According to r2SCAN on r2SCAN+rVV10 geometries, a Nb atom (bonded to 5 Cl, and to O of the surface) of intact adsorbed NbCl5 on O-covered Ir(111) (0.25 ML, fcc sites, 2×2) (coverage 0.98 per nm²) (remark: partly dissociated, with a bond stretched by over 18%; at best metastable, as a reacted form is lower; a bond of the surface opens) has a net Bader charge of the niobium atom in the ground state of 2.43 e, a q<sub>Bader</sub>(Nb) with the core hole (hole charge included) of 2.09 e and a Bader electrons gained by the adsorbate upon core-hole creation (overestimates the charge transfer) of 1.03.
According to DFT (r2SCAN), an Nb atom inserted into amorphous WSi<sub>2</sub> (relaxed from the largest voids, mean over sites) (remark: a learned potential made the glass) has a Bader charge of Nb at the transition state of the easiest hop of 0.90 e, a Bader volume of Nb at the saddle point of the lowest-barrier hop of 14.8 Å3, a magnetic moment of Nb at the easiest hop's saddle of 0 Bohr magnetons and a Nb nearest-neighbor distance in the transition state of the easiest hop of 2.52 Å.
At the DFT (r2SCAN) level, interstitial Nb diffusion in C<sub>2</sub>SiTi<sub>3</sub> (P6<sub>3</sub>/mmc, No. 194) shows a net Bader charge of the Nb atom in the transition state of -0.09 e, a local magnetic moment on Nb in the transition state of 0 Bohr magnetons, a saddle-point relaxation volume of 15.5 Å3, a nearest niobium-silicon distance at the transition state of 2.43 Å and a nearest niobium-titanium distance at the transition state of 2.44 Å.
At the DFT (r2SCAN) level, Nb on Rh's site in RhAl (Pm-3m) shows a QTAIM atomic charge q(Nb) of -0.58 e, a local magnetic moment on Nb of 1.12 Bohr magnetons, a trace of the relaxation volume tensor of 7.5 Å3, a shortest niobium-aluminum distance of 2.64 Å and a shortest niobium-rhodium distance of 3.01 Å.